First-principles data

Compound	Symmetry	System	Theory	Remark	e²qQ/h for ⁶⁹Ga [MHz]	N↑ − N↓ in the atom's Voronoi cell [electrons]
wurtzite GaN	P63mc	Pt on Ga's site, charge +1, spin 1, about Cs symmetry, nucleus: Ga with 4 N at 1.93 to 1.99 Å, 3.16 Å from the atom with the most spin, mean of 2 alike	DD-PBE0 on HSE06 geometries	the ground state is unsure	17.7	-0.001